Computed values

formula & method & remark & decadic logarithm of the forward rate coefficient in s⁻¹ at 200 °C & decadic logarithm of the forward rate coefficient in s⁻¹ at 300 °C & decadic logarithm of the forward rate coefficient in s⁻¹ at 400 °C & reactive sticking coefficient at 300 °C (log10) \\
\hline
SiH3CH2CHCH2(ads) → CH2CHCH2(ads) + SiH3(ads) on NiSi(010) (Ni–Si termination, axis order b < a < c) & harmonic transition-state theory on RPBE//rev-vdW-DF2 & a much lower path may exist & -0.7 & 1.9 & 3.7 & -6.0 \\